Simulation summary

Within r²SCAN, Fe substituting for Ni (FeNi) in Ni2As (space group Fm-3m, no. 225) (on 1 of 16 sublattice sites) is found to have a mean density of states in a window of roughly ±0.4 eV centred on EF of 0.713 states/eV per atom and a largest local spin magnetic moment μ_spin of 2.356 μ_B. Within r²SCAN, a neutral Co antisite on the Zr site (CoZr) in MgZrCo2 (space group Fm-3m, no. 225) (32-atom simulation cell) is found to have a mean density of states in a window of roughly ±0.4 eV centred on EF of 0.771 states/eV per atom, a DOS spin polarization near EF of -26.04 %, a cell spin magnetic moment of 6.985 μ_B and a largest local spin magnetic moment μ_spin of 2.092 μ_B. Within r²SCAN+SOC, Nb substituting for Ta (Nb_{Ta}) (site 3 of 3) in VTaC2 (space group P3, no. 143) (on 1 of 9 sublattice sites) is found to have a mean density of states in a window of roughly ±0.4 eV centred on EF of 0.447 states/eV per atom. Within r²SCAN, Ru5Rh (space group P-6m2, no. 187) is found to have a mean density of states in a window of roughly ±0.4 eV centred on EF of 0.861 states/eV per atom.